ZrCl$_4$ adsorbed at the bare (110) facet of IrO$_2$, adsorbed as the whole molecule, 0.83 per square nanometre by r²SCAN+rVV10 (remark: partly dissociated, with a bond stretched by over 18%; the thin slab distorts; at best metastable, as a reacted form is lower in r2SCAN+rVV10) -> shortest Cl-Ir bond length between adsorbate and surface 2.33 Å, shortest Zr-O bond length between adsorbate and surface 2.10 Å, largest Δd(Zr-Cl) on adsorption 0.487 Å